Calculated properties

* C₁₂H₁₈N₄O₆U [P-1]: r2SCAN+rVV10 calculated band gap Eg 2.04 eV
* ZnCo2O4 [Fd-3m]: r2SCAN+U band gap pressure coefficient 6.6 meV/GPa, calculated band gap volume deformation potential -1.52 eV, calculated direct band gap deformation potential ∂Eg,dir/∂ln V -1.43 eV, bulk modulus −V(∂P/∂V) 230 GPa
* V₂OF₅ [P1]: r2SCAN+U CBM effective mass 11.00 m_e
* Bi₂MnTi₄ [I4/mcm]: r2SCAN meta-GGA occupation n_3d per Ti atom 2.9, centre of gravity of the occupied Ti 3d states with respect to the Fermi energy -1.79 eV, occupation n_3d per Mn atom 5.8, centre of gravity of the occupied Mn 3d states with respect to the Fermi energy -2.56 eV, occupation n_6s per Bi atom 1.7, centre of gravity of the occupied Bi 6s states with respect to the Fermi energy -11.45 eV